Simulation summary

Q: What does ωB97X-D3(BJ) give for the gas-phase ligand exchange Nb(N(CH3)2)5 + AlH(CH3)2 → NbH(N(CH3)2)4 + Al(N(CH3)2)(CH3)2?
A: The entropy of reaction at 298 K and 1 bar is 29.0 J/(mol K) and the reaction zero-point energy change ΔE_ZPE is 3.8 kJ/mol.